Simulation summary

Calculations on the (0001) surface of Ag3Te in P6_3/mmc, No. 194 (9.5 Å thick layer) with r2SCAN yield a surface energy of 0.6 J/m².
With TM, we obtain for Sc2GeSe in P4/mmm, No. 123 a density of states within about 0.4 eV of the Fermi level of 0.275 states/eV per atom.
With r2SCAN, we obtain for the (1 0 0) surface of Ag4Cu in P4/nmm, No. 129 (8.6 Å thick layer) a density of states within about 0.2 eV of the Fermi level of 0.302 states/eV per atom.
With MACE-MPA-0 (machine-learned potential), we obtain for the (10-10) surface of Mg4Rh2PtAu in R-3m (6.4 Å film) a surface energy of 1.4 J/m².
With r2SCAN, we obtain for Sr10Bi4O3 in I4/mmm, No. 139 a density of states within about 0.4 eV of the Fermi level of 0.424 states/eV per atom.
Calculations on Cu2Al4AsPSe4 in C222, No. 21 with vdW-DF-C09 yield a mean electron effective mass of 0.19 electron masses.
With HSE12, we obtain for an Al_Zn center in Sc4Ru2ZnGa in R-3m, No. 166 (on 1 of 4 sublattice sites) a density of states within about 0.4 eV of the Fermi level of 0.384 states/eV per atom.
Calculations on a Zr_Hf center in HfTiNiSi2 in I-4m2, No. 119 (on 1 of 5 sublattice sites) with PBE0-1/3 (remark: doubtful) yield a calculated widest gap near the Fermi level of 0.835 eV and a calculated gap between filled and empty levels of 0.835 eV.
With PBEsol+DMFT, we obtain for MoSiGe in Cmmm, No. 65 a largest lasting moment of a d shell in the paramagnet of 0.055 μB, a largest instantaneous moment of a d shell of 1.690 μB and a mass enhancement of the quasiparticles of 1.061.
Calculations on Cs2KRbTe6 in Cm, No. 8 with HSE06 yield a volume of 44 Å³ per atom.
Calculations on a slab model of the (001) surface of MoIr2 (~11 Å thick ({0001} of the parent hexagonal lattice), outermost Ir replaced by Ni) with PBEsol yield a mean distance to the nearest neighbour of 2.585 Å, a height between the outermost atoms of 8.411 Å and a distance from a replaced site to the nearest atom of the rest of the film of 2.531 Å.
With HSE06, we obtain for an O_i (q = 0) center in Ti8C4N3O in R-3m, No. 166 (32-atom supercell, referenced to the pure elements) (remark: doubtful: it includes the strain energy of another functional's geometry) a formation energy of 2.1 eV.
Calculations on a F_N center in δ′-niobium(III) nitride in P6_3/mmc, No. 194 (dopant: F, 5.56%) with r2SCAN yield a density of states within about 0.4 eV of the Fermi level of 0.217 states/eV per atom.
With B1WC, we obtain for Sr4NiS6 in R-3c, No. 167 a calculated band gap of 1.2 eV.
Calculations on a Li_Si center in HP3-silicon(IV) sulfide (on 1 of 8 sublattice sites) with r²SCAN+rVV10 yield a net spin moment of the cell of 1 μB and a largest spin moment on one atom of 0.323 μB.
Calculations on Co3Cu5 in Fmmm, No. 69 with PBEsol yield a net magnetic moment of 0.6 μB per atom.